Computed values

PBEsol on r²SCAN geometries run on silicon (Si) (Fd-3m), four-layer hexagonal inclusion on (111), for the two interfaces together (remark: not checked against measurements) finished: fault energy = 84.9 mJ/m²
PBEsol on r²SCAN geometries run on silicon carbide (SiC) (F-43m), (110) antiphase boundary, translated parallel to the fault from the ideal position, stretched 2% along both in-plane axes (remark: not checked against measurements) finished: fault energy = 1854 mJ/m²
PBEsol on r²SCAN geometries run on GaAs (P63mc), extrinsic stacking fault on (0001) (remark: not checked against measurements) finished: fault energy = -77.1 mJ/m²
r²SCAN run on Au (Fm-3m), intrinsic stacking fault on (111), under 2% tensile biaxial strain in the plane (remark: not checked against measurements) finished: fault energy = 66.8 mJ/m²
PBEsol on r²SCAN geometries run on metallic rhodium (Rh) (Fm-3m), (111) CTB, ε∥ = −2% (biaxial, in-plane, tension positive) (remark: not checked against measurements) finished: fault energy = 116 mJ/m²
LDA on r²SCAN geometries run on cadmium(II) sulfide (CdS) (P6_3mc), IDB*-type inversion domain boundary on the (10-10) plane, 2% in-plane biaxial tension (strain) (remark: not checked against measurements) finished: fault energy = 99.0 mJ/m²
LDA on r²SCAN geometries run on ZnTe (F-43m), intrinsic stacking fault on (111), under 2% tensile biaxial strain in the plane (remark: not checked against measurements) finished: fault energy = 33.3 mJ/m²
PBEsol on r²SCAN geometries run on the intrinsic stacking fault on (111) in a random zinc-blende Al0.5In0.5As alloy, without segregation (remark: the same calculation in r2SCAN missed its lab check) finished: fault energy = 22.4 mJ/m²
r²SCAN run on gallium(III) phosphide (GaP) (F-43m), intrinsic stacking fault (ISF) on (111) finished: fault energy = 47.0 mJ/m², fault energy before relaxation = 48.8 mJ/m²
r²SCAN run on intrinsic stacking fault on (111) in a random diamond-cubic Si0.333Ge0.667 alloy, solute atoms not allowed to segregate (remark: this method missed its lab check) finished: fault energy = 66.5 mJ/m²
r²SCAN run on hafnium (Hf) (P6_3/mmc), (10-11) CTB (remark: not checked against measurements) finished: fault energy = 176 mJ/m²
LDA on r²SCAN geometries run on platinum (Pt) (Fm-3m), four-layer hexagonal inclusion on (111), for the two interfaces together (remark: not checked against measurements) finished: fault energy = 713 mJ/m²
HSE06 on r²SCAN geometries run on germanium (Ge) (Fd-3m), intrinsic stacking fault (ISF) on (111), short repeat cell (remark: the same calculation in r2SCAN missed its lab check on alloys) finished: fault energy = 68.5 mJ/m²
PBEsol on r²SCAN geometries run on WSi2 (I4/mmm), stacking fault on (110), with a shift of 1/4[1-11], under 3% compressive strain along the plane's normal, counting the work against that constant stress (remark: the same calculation in r2SCAN missed its lab check) finished: fault energy = 361 mJ/m²
LDA on r²SCAN geometries run on BeO (P63mc), I1 stacking fault on (0001) (remark: not checked against measurements) finished: fault energy = 31.0 mJ/m²
PBEsol on r²SCAN geometries run on beryllium (Be) (P6_3/mmc), I2 stacking fault on (0001) (remark: not checked against measurements) finished: fault energy = 501 mJ/m²
PBEsol on r²SCAN geometries run on CuBe (Pm-3m), antiphase boundary on (110), with a shift of 1/2[1-11] (remark: the same calculation in r2SCAN missed its lab check) finished: fault energy = 321 mJ/m²
PBEsol on r²SCAN geometries run on nickel monoaluminide (NiAl) (Pm-3m), (110) antiphase boundary, 1/2[1-11] shift, after a sideways translation away from the ideal geometry (remark: the same calculation in r2SCAN missed its lab check) finished: fault energy = 518 mJ/m²
RPBE on r²SCAN geometries run on titanium aluminide (TiAl) (P4/mmm), SISF on (111), displaced by 1/6[11-2], at an equibiaxial in-plane strain of 2% in tension (remark: the same calculation in r2SCAN missed its lab check) finished: fault energy = 151 mJ/m²
PBEsol on r²SCAN geometries run on ruthenium metal (Ru) (Fm-3m), (111) CTB, 3% compressive strain normal to the plane, including the work done against the constant normal stress (remark: not checked against measurements) finished: fault energy = -341 mJ/m²
HSE06 on r²SCAN geometries run on zinc(II) oxide (ZnO) (P6_3mc), cubic stacking inclusion, four layers thick, on (0001), for the two interfaces together (remark: not checked against measurements) finished: fault energy = 163 mJ/m²
r²SCAN run on molybdenum disilicide (MoSi2) (I4/mmm), (110)-plane stacking fault, offset by 1/4[1-11], ε⊥ = −3% (compressive), with the work term at fixed normal stress (remark: this method missed its lab check) finished: fault energy = 186 mJ/m²
HSE06 on r²SCAN geometries run on BN (P63mc), I3 (T2) stacking fault on (0001) (remark: not checked against measurements) finished: fault energy = -253 mJ/m²
PBEsol on r²SCAN geometries run on intrinsic SF on (111) in random-alloy ZB Zn0.833Mg0.167Se, solute atoms not allowed to segregate (remark: the same calculation in r2SCAN missed its lab check) finished: fault energy = 10.2 mJ/m²
r²SCAN run on indium(III) phosphide (InP) (F-43m), (110) antiphase boundary, after in-plane rigid-body translation from the ideal configuration (remark: not checked against measurements) finished: fault energy = 474 mJ/m²
LDA on r²SCAN geometries run on scandium trialuminide (Al3Sc) (Pm-3m), (111) CTB, stretched by 3% perpendicular to the plane, with the work term for that constant stress included (remark: not checked against measurements) finished: fault energy = 108 mJ/m²
r²SCAN run on Ti (P63/mmc), I2 stacking fault on (0001), under 2% compressive biaxial strain in the plane (remark: not checked against measurements) finished: fault energy = 331 mJ/m²
LDA on r²SCAN geometries run on boron arsenide (BAs) (F-43m), (111) CTB, rotation-type twin, compressed by 3% perpendicular to the fault plane, constant-stress enthalpy including the work term (remark: not checked against measurements) finished: fault energy = 25.1 mJ/m²
PBEsol on r²SCAN geometries run on cadmium telluride (CdTe) (F-43m), (110) antiphase boundary, laterally shifted from the ideal geometry, n = 10×10²⁰ cm⁻³ (remark: not checked against measurements) finished: fault energy = 643 mJ/m²
r²SCAN run on trinickel silicide (Ni3Si) (Pm-3m), SISF on (111), displacement vector 1/3[-1-12] (remark: this method missed its lab check) finished: fault energy = 418 mJ/m²
RPBE on r²SCAN geometries run on elemental silver (Ag) (Fm-3m), (111) CTB, 3% compressive strain normal to the plane, including the work done against the constant normal stress (remark: not checked against measurements) finished: fault energy = 13.0 mJ/m²
HSE06 on r²SCAN geometries run on GaN (F-43m), shifted antiphase boundary on (110) (remark: not checked against measurements) finished: fault energy = 1263 mJ/m²